First-principles data

S on Si's site with added H near the interface of SiO2 on Si0.75Ge0.25(001) strained to Si, 3.9 Å from interface 1 on the Si0.75Ge0.25 side by r²SCAN (remark: one site in one model; not checked against measurements) => passivation energy referenced to molecular H2 (negative = exothermic, EF at mid-gap of Si0.75Ge0.25) -0.40 eV
V_O + H near the GeO2/Ge(001) interface, a-GeO2 side of interface 1, d = 0.4 Å by HISS (remark: one site in one model; not checked against measurements) => passivation energy relative to H2 molecules (negative if exothermic) with the Fermi level at Ge midgap -0.27 eV
V_Si-2H complex near the Si2N2O/Si(001) interface, in the silicon, 3.5 Å away from interface 1 by HISS (remark: one site in one model; a broken-symmetry spin state; an unsure charge correction; not checked against measurements) => passivation energy relative to H2 molecules (negative if exothermic) with the Fermi level at Si midgap -3.13 eV
N dangling bond (backed by two Si) with added H near the interface of Si3N4 on the polar faces of GaN, interface 1 between GaN (Ga face, (0001)) and amorphous Si3N4, 2.7 Å into the Si3N4 by r²SCAN (remark: one site in one model; a lower structure may be missing; not checked against measurements) => passivation energy referenced to molecular H2 (negative = exothermic, EF at mid-gap of GaN) -1.94 eV
O vacancy with added 2 H near the interface of Al-doped HfO2/SiO2 on Si(001), 0.5 Å into the amorphous SiO2 from interface 2, the first interface of SiO2 with HfO2 by r²SCAN (remark: one site in one model; not checked against measurements) => passivation energy relative to H2 molecules (negative if exothermic) with the Fermi level at Si midgap -0.20 eV
V_Ga + H near the Si3N4/Al0.25Ga0.75N interface (polar faces), 3.2 Å from interface 1 on the Al0.25Ga0.75N side, metal-face Al0.25Ga0.75N(0001) in contact with Si3N4 by HSE06 (remark: one site in one model; not checked against measurements) => passivation energy referenced to molecular H2 (negative = exothermic, EF at mid-gap of Al0.25Ga0.75N) -2.77 eV
V_Si-2H complex near the Si4O5N2/Si(001) interface, in the silicon, 1.0 Å away from interface 1 by r²SCAN (remark: one site in one model; includes a wider rearrangement of the stack; not checked against measurements) => passivation energy relative to H2 molecules (negative if exothermic) with the Fermi level at Si midgap -1.81 eV
O on C's site with added H near the interface of SiO2 on 4H-SiC(11-20), 2.5 Å into the 4H-SiC from interface 1 by r²SCAN (remark: one site in one model; not checked against measurements) => ΔE_rxn of passivation by atom exchange with molecular H2 (< 0 if exothermic, mid-gap Fermi level in 4H-SiC) -0.45 eV
missing oxygen atom with 2 added hydrogen atoms near the interface of o-Hf0.5Zr0.5O2(100) on a-SiO2, a-SiO2 side of interface 1, d = 1.9 Å by HISS (remark: one site in one model; the passivant doesn't stay bonded at the defect; not checked against measurements) => reaction energy for defect passivation by H2 molecules (negative for exothermic), Fermi level at gap centre of orthorhombic-phase Hf0.5Zr0.5O2 -2.03 eV
S vacancy with added H near the interface of amorphous SiO2 on monolayer MoS2, 1.5 Å from interface 1 in monolayer MoS2 by HSE06+D3(BJ) (remark: one site in one model; not checked against measurements) => passivation reaction energy (negative if exothermic) exchanging atoms with H2 molecules at a Fermi level at mid-gap of monolayer MoS2 -0.54 eV
Si on Ga's site with added H near the interface of amorphous Al2O3 on β-Ga2O3(-201), depth 2.3 Å in β-Ga2O3 (from interface 1) by HISS (remark: one site in one model; its depth differs with its charge; not checked against measurements) => passivation reaction energy (negative if exothermic) exchanging atoms with H2 molecules (Fermi level at mid-gap of β-Ga2O3) -1.12 eV
V_O–2H complex near the Al2SiO5/GaN(0001) interface, interface 1 between GaN (Ga face, (0001)) and amorphous Al2SiO5, 0.8 Å into the Al2SiO5 by HISS (remark: one site in one model; a lower structure may be missing; not checked against measurements) => passivation energy referenced to molecular H2 (negative = exothermic, EF at mid-gap of GaN) -1.54 eV
Si dangling bond (backed by two Si and one O) with added H near the interface of SiO2 on Si(001) under 1.5% biaxial tension, in the silicon, 0.8 Å away from interface 2 by HSE06 (remark: one site in one model; a lower structure may be missing; this method missed its lab check) => passivation energy relative to H2 molecules (negative if exothermic) with the Fermi level at Si midgap -1.09 eV
V_O + H near the Al2O3/GaN(0001) interface, interface 1 between GaN (Ga face, (0001)) and amorphous Al2O3, 2.7 Å into the Al2O3 by HSE06 (remark: one site in one model; includes a wider rearrangement of the stack; a lower structure may be missing; the passivant doesn't stay bonded at the defect; its depth differs with its charge; not checked against measurements) => passivation energy referenced to molecular H2 (negative = exothermic, EF at mid-gap of GaN) 0.46 eV